Calculated properties

* Cu8In3Sn in P3m1: DFT (r2SCAN) ε2^inter(3 eV) 11, ε2^inter(5 eV) 6.6
* Ag6 F5 Se1 in No. 12: DFT (r2SCAN) ε2^inter(3 eV) 1.8, ε2^inter(5 eV) 3.6
* Hf2TiAuC in P4/mmm: DFT (r2SCAN) ε2^inter(3 eV) 13, ε2^inter(5 eV) 8.5
* Nb1 Rh5 Sc4 in No. 123: DFT (r2SCAN) ε2^inter(0.5 eV) 94, ε2^inter(0.75 eV) 58, ε2^inter(1 eV) 33, ε2^inter(1.25 eV) 28, ε2^inter(1.5 eV) 19, ε2^inter(2 eV) 12
* Pd2SnBi in Pmmn: DFT (r2SCAN) ε2^inter(0.5 eV) 94, ε2^inter(0.75 eV) 66, ε2^inter(1 eV) 59, ε2^inter(1.25 eV) 37, ε2^inter(1.5 eV) 24, ε2^inter(2 eV) 14
* Cu1 La1 Si2 in No. 63: DFT (r2SCAN) ε2^inter(0.5 eV) 65, ε2^inter(0.75 eV) 42, ε2^inter(1 eV) 33, ε2^inter(1.25 eV) 29, ε2^inter(1.5 eV) 27, ε2^inter(2 eV) 21
* Pt1 Rh1 in No. 166: DFT (r2SCAN) ε2^inter(3 eV) 12, ε2^inter(5 eV) 3.9
* Ag1 Au1 Mg1 Pd1 in No. 216: DFT (r2SCAN) ε2^inter(0.5 eV) 57, ε2^inter(0.75 eV) 12, ε2^inter(1 eV) 5.0, ε2^inter(1.25 eV) 2.8, ε2^inter(1.5 eV) 2.0, ε2^inter(2 eV) 6.4
* Ga1 La2 Ni2 in No. 15: DFT (r2SCAN) ε2^inter(3 eV) 15, ε2^inter(5 eV) 7.1
* Li2Mg2PdAuGa2 in P-4m2: DFT (r2SCAN) ε2^inter(3 eV) 11, ε2^inter(5 eV) 5.1
* Ba4 I2 Sn1 Te1 in No. 10: r2SCAN+rVV10 ε2^inter(0.5 eV) 3.9, ε2^inter(0.75 eV) 4.3, ε2^inter(1 eV) 5.1, ε2^inter(1.25 eV) 4.3, ε2^inter(1.5 eV) 4.1, ε2^inter(2 eV) 4.3
* NbMnPd2 in P4/mmm: DFT (r2SCAN) ε2^inter(0.5 eV) 41, ε2^inter(0.75 eV) 27, ε2^inter(1 eV) 22, ε2^inter(1.25 eV) 21, ε2^inter(1.5 eV) 25, ε2^inter(2 eV) 36